Calculated properties

crystal & symmetry & system & functional & site-averaged isomer shift δIS (CaSnO3 or SnO2 reference) [mm/s] \\
\hline
Mg8InSn4 & Pm-3m & 119Sn Mössbauer spectrum & DFT-r2SCAN & 1.90 \\
La12InSn3 & P4/mmm & Mössbauer hyperfine parameters of 119Sn & DFT-r2SCAN & 1.78 \\